Compound  Method  Remark  Valence offset (film less substrate) [eV]  Conduction offset (film less substrate) [eV]
chalcopyrite MgGeAs2(101) on top of tetragonal AgAlSe2(101), fit 3  r2SCAN+rVV10  this method missed its lab check  0.34  -0.22
cubic SiGe(110) on top of cubic CuCl(110)  r2SCAN+rVV10 with HSE06 band edges  this method missed its lab check  1.22  -0.14